Simulation summary

hexagonal Mn3Sn [P63/mmc] / MACE-MPA-0 (machine-learned potential) / lowest optical phonon at the zone centre (negative if imaginary) 73.99 cm⁻¹
tetragonal CaHfN2 [I41/amd, No. 141] / DFT (PBEsol) / lowest optical phonon at the zone centre (negative if imaginary) -188.5 cm⁻¹
tetragonal Au3Ni [P4/mmm, No. 123], ε_biax = -3% in the (001) plane / MACE-MPA-0 (machine-learned potential) / lowest optical phonon at the zone centre (negative if imaginary) 51.20 cm⁻¹
trigonal LaPd2Sb2Zr [P-3m1, No. 164] / DFT (r2SCAN) / lowest optical phonon at the zone centre (negative if imaginary) 38.71 cm⁻¹
tetragonal ordered Ga0.8Al0.2Sb [I-4m2, No. 119] / DFT (r2SCAN) / lowest optical phonon at the zone centre (negative if imaginary) 47.28 cm⁻¹ / mean lattice thermal conductivity at 300 K 31.21 W/(m K) / lattice thermal conductivity across the c axis at 300 K 35.10 W/(m K) / mean lattice thermal conductivity at 300 K with a single isotope of each element 31.84 W/(m K)
Mg2CdZnSe4 [P-4m2], -1% biaxial strain in the (110) plane / DFT (PBEsol) / lowest optical phonon at the zone centre (negative if imaginary) 39.40 cm⁻¹ / mean electronic relative permittivity 5.972 / long-wavelength refractive index (mean over directions) 2.444
PbSe [I4/mmm], at 2 GPa / rVV10 / lowest optical phonon at the zone centre (negative if imaginary) 32.40 cm⁻¹
tetragonal Hf3Te2 [I4/mmm, No. 139], ε_biax = +0.75% in the (001) plane / HSE06+D3(BJ) / lowest optical phonon at the zone centre (negative if imaginary) 69.77 cm⁻¹
trigonal KRbSb2Zn2 [P-3m1, No. 164] / DFT (LDA) / lowest optical phonon at the zone centre (negative if imaginary) 39.56 cm⁻¹
BaCaZn2Cd2 [P-3m1] / DFT (PBEsol) / lowest optical phonon at the zone centre (negative if imaginary) 57.85 cm⁻¹
LiZn2InO4 [I-42m] / DFT (PBEsol) / lowest optical phonon at the zone centre (negative if imaginary) 119.7 cm⁻¹
rhombohedral CHfOZr [R3m, No. 160] / SevenNet-0 (machine-learned potential) / lowest optical phonon at the zone centre (negative if imaginary) 121.3 cm⁻¹